DFT results

* Cs₂Ru(NO)(C₂O₄)Cl₃ (P1̄, triclinic): r²SCAN shifted to the HSE06 gap direct optical absorption onset E_onset at 1 μm⁻¹ 4.04 eV, theoretical E_onset − E_g 0.72 eV, direct optical absorption onset E_onset at 10 μm⁻¹ 4.13 eV, direct absorption coefficient at 589 nm 0.00 per μm, ideal solar cell efficiency η (thickness L = 0.5 μm, direct absorption) 0.7 %
* Li₃Ra₂TaN₄ (C2/c, monoclinic): r²SCAN shifted to the HSE06 gap direct optical absorption onset E_onset at 1 μm⁻¹ 3.41 eV, theoretical E_onset − E_g 0.27 eV, direct optical absorption onset E_onset at 10 μm⁻¹ 3.67 eV, direct absorption coefficient at 589 nm 0.00 per μm, ideal solar cell efficiency η (thickness L = 0.5 μm, direct absorption) 1.7 %